Formula	Case	Theory	Remark	Vertical position with respect to the top non-H surface atom prior to adsorption [Å]
amorphous HfO2 with 6.7 F per nm²	Cl atom (bonded to Ti; Cl-Ti 2.19 Å) of intact adsorbed TiCl4, coverage 0.84 per nm²	r2SCAN+rVV10	one small patch, and a learned potential made the glass; the surface is metastable, as it has a lower form; a bond of the surface opens	-0.5